Simulation summary

An O atom (bonded to 4 In; 2.36 Å from the defect) at interstitial H (charge -1; as a hydroxyl; nearest metals In at 2.4 Å, In at 2.5 Å, In at 2.5 Å, In at 2.9 Å and Ga at 3.2 Å) in amorphous In-Ga-O with In:Ga = 2:1 was studied in HSE06 on r²SCAN geometries (remark: such values missed their lab check; a learned potential made the glass; it may ionize in a larger cell; metals trap two of the electrons, and in HSE06 such forms are almost never as stable as charge +1; includes a lasting rearrangement of the glass; the sign means little, as η is near 1), where its ¹⁷O NMR quadrupolar coupling parameter C_Q equals -2.71 MHz.

Within r²SCAN ΔSCF on r²SCAN+rVV10 geometries, a C atom (in C4H10Ga; bonded to 2 H, C and Ga; one of 2 alike) of reacted GaEt3 (split into C4H10Ga (on As) and C2H5 (on Ga)) on bare, unpassivated (110) GaAs (0.74 nm⁻² coverage) (remark: not checked against measurements; other products may be lower) is found to have a C 1s CLS relative to C bonded to 2 H, C and Ga in gas-phase TEGa of -0.65 eV, an initial-state C 1s core-level binding-energy shift relative to C bonded to 2 H, C and Ga in GaEt3(g) of 0.98 eV and a final-state (screening) part of the C 1s shift (relative to C bonded to 2 H, C and Ga in gaseous GaEt3) of -1.63 eV.

Within HSE06 on r²SCAN geometries, an O atom (bonded to 3 Ga; 3.63 Å from the defect) at an O vacancy (charge 0; the missing O was bonded to 1 In, 1 Ga and 2 Zn; nearest metals Zn at 1.7 Å, In at 1.7 Å, Zn at 1.8 Å, Ga at 2.4 Å and Ga at 3.6 Å) in amorphous indium gallium zinc oxide with an atomic ratio of In:Ga:Zn = 1:4:1 (remark: such values missed their lab check; a learned potential made the glass) is found to have a ¹⁷O NMR quadrupolar coupling parameter C_Q of 6.29 MHz.

C₂H₅ adsorbed on CO-precovered Ru(0001) with 9.8 CO per nm² (cell cross-section 1.02 nm^2) was studied in rev-vdW-DF2 (remark: this method missed its lab check on clean surfaces), where its formation energy ΔEf with respect to gaseous CH₄ and H₂ equals 0.95 eV and its change in adsorbate binding energy from the clean surface (positive = weakened, negative = strengthened) equals 0.21 eV.

A surface Y atom (bonded to 5 O, and to Cl of the adsorbate; 1.5 Å below the adsorbate-free surface's top heavy atom) beside reacted MoO2Cl2 (split into ClMoO2 (on O and Y) and Cl (on Y)) on (111) facet of Y₂O₃ in the bixbyite structure, hydroxylated to 3.1 bridging OH per nm² (0.52 nm⁻² coverage) was studied in r²SCAN+rVV10 (remark: other products may be lower), where its distance from Y to its nearest bonded O neighbour equals 2.17 Å, its longest Y-O bond distance equals 2.61 Å and its distance from surface Y to the bonded Cl atom of the adsorbate equals 2.70 Å.

Within HSE06, the complex formed by oxygen on the nitrogen site and aluminum on the silicon site (O_{N}–Al_{Si}) in Si₂N₂O [Cmc2₁, orthorhombic] (charge -1, spin 1/2, about C1 symmetry, nucleus: N with 3 Si at 1.72 to 1.74 Å, 1.74 Å from the atom with the most spin) (remark: this charge is never the stable one) is found to have a smallest-magnitude principal value of the ¹⁴N hyperfine tensor of 21.9 MHz, an intermediate-magnitude principal value of the ¹⁴N hyperfine tensor of 22.1 MHz, a principal ¹⁴N hyperfine coupling constant of largest magnitude of 31.8 MHz and a core-polarization correction to the ¹⁴N Fermi-contact hyperfine coupling of -2.64 MHz.

the gas-phase dissociative ionization e⁻ + PGMEA → CH3OCH2CH(O)CH3⁺ (rearranged) + CH3CO + 2 e⁻ (parent molecule: 1-methoxy-2-propyl acetate) was studied in CCSD(T)//ωB97X-D3(BJ), where its thermochemical onset at 0 K equals 10.00 eV.

Within PBEsol on rescaled r²SCAN geometries, an added fluorine atom in amorphous TiN (before zero-point correction, for one supercell, atom in its lowest-energy position 2.06 Å, 2.13 Å and 2.13 Å from three nearby Ti atoms) (remark: not checked against measurements; the glass itself settled at a site, which makes this unsure; a most stable site has a host atom moved to another place, and a lower one may have been missed; a learned potential made the glass) is found to have an E_sol (most stable site, per atom, vs. F₂ gas) of -4.76 eV.

Within r²SCAN molecular dynamics, the recoil ejection of HfBr from the surface of hydroxylated monoclinic HfO2(001), with 7.6 bridging OH per nm², then modified (OH replaced by Br: 5.7 per nm²) (Hf at z_top − 2.67 Å (z_top = highest atom), HfBr kicked as one unit along the outward normal with its shared ligands, bonded to the surface via 4 Hf-O, 1 Hf-Br and 1 Br-Hf, A = 1.06 nm², T = 0 K, 15.82 eV recoil, single trajectory) (remark: may be off, as the trajectory didn't conserve energy well) is found to have an ejection angle from the surface normal as the HfBr₂O clears the surface of 18 degrees, a lateral kinetic energy of HfBr₂O as it clears the surface of 0.11 eV, a ro-vibrational KE of HfBr₂O upon detachment from the surface of 2.41 eV, a total kinetic energy of the slab atoms at the moment the HfBr₂O comes clear of 3.29 eV and a largest substrate-atom displacement u_max at the instant the emitted HfBr₂O gets clear of 2.11 Å.

Within r²SCAN+rVV10, the etch step (*Ge)(*Si)GeF2 + HF(g) → (*Ge)GeF3 + *SiH (HF breaking the Ge-Si back bond; once the site has reacted with 1 F2) on Si0.5Ge0.5(100)-(2×1), with one F on each dimer atom (at the Ge that starts bonded to F at 1.72, F at 1.78, Si at 2.40 and Ge at 2.43 Å, whose 2.40 Å bond breaks, 1.22 nm² cell) (remark: one random arrangement of the alloy) is found to have a dipole change Δμ per cell along the outward surface normal (TS minus starting surface) of -0.03 e Å, a Hirshfeld charge at the saddle point on the Si atom taking part in the reaction of -0.04 e, a Hirshfeld charge at the saddle point on the Ge atom taking part in the reaction of 0.44 e, a Hirshfeld charge at the saddle point on the F atom taking part in the reaction of -0.10 e, a Hirshfeld charge at the saddle point on the H atom taking part in the reaction of 0.05 e and a change Δp in the outward component of the cell's electric dipole moment from the starting surface to the final state with products adsorbed of -0.05 e Å.

the aqueous complexation reaction Hg(NO₃)(H₂O)₅⁺ + NO₃⁻ = Hg(NO₃)₂(H₂O)₄⁰ + H₂O (ligand, in any protonation state: nitrate) was studied in ωB97M-V/SMD//B3LYP-D4 with no outer waters (remark: this method missed its lab check; the method's mean absolute error on like measurements is 9.3 log units), where its log K for binding at 25 °C equals 1.1 and its ΔG°_rxn(25 °C) equals -6.5 kJ mol⁻¹.

Within rev-vdW-DF2, Mo(PhEt)2 adsorbed on Mo(110) precovered with 9.1 H per nm² (1.75 nm² cell, PhEt: ethylbenzene) (remark: this method missed its lab check on clean surfaces) is found to have a change in adsorbate binding energy from the clean surface (positive = weakened, negative = strengthened) of 0.25 eV.

P at the Si site with added H near the SiO₂/Si(001) interface, interface structure 3 (z = 3.4 Å into Si, with z = 0 at interface 1) was studied in HISS (remark: one site in one model; the same calculation in HSE06 missed its lab check), where its Fermi energy relative to the Si VBM at which charge states +2 and 0 are equally stable equals 0.45 eV.

Ca and Ti co-doped wurtzite GaN (8.33% and 8.33% of cation sites, respectively) ((0001) film, in-plane biaxial strain 0%, a single quasi-random Ga₄₀Ca₄Ti₄N₄₈ configuration) was studied in PBEsol (remark: not checked against measurements), where its static k value perpendicular to the c-axis at fixed strain equals 11.37 and its clamped static relative permittivity along the c axis equals 13.94.

Within r2SCAN, gold on the silicon site (Au_{Si}) in β-Si₃N₄ [P6₃/m, hexagonal] (q = -3) is found to have a Bader charge of one N atom 2.0 Å from the defect center of -2.04 e, a Bader charge of one N atom 2.1 Å from the defect center of -2.03 e, a Bader charge of one N atom 2.3 Å from the defect center of -2.16 e, a Bader charge of one N atom 2.5 Å from the defect center of -2.18 e, a Bader charge of one Si atom 2.5 Å from the defect center of 3.04 e and a Bader charge of one Si atom 2.7 Å from the defect center of 3.08 e.

Within RPBE, a Σ5 (210)[001] symmetric tilt boundary in fcc Cu containing interstitial H (0 K tensile test normal to the grain boundary with no lateral cell relaxation, one H atom for every 0.14 nm² of boundary, 30-site bicrystal model measuring 3.6 Å in its narrowest direction with a boundary every 12 Å) (remark: not checked against measurements; usually a few % past an instability) is found to have an ideal tensile strength (ITS, max. normal stress) of 11.3 GPa.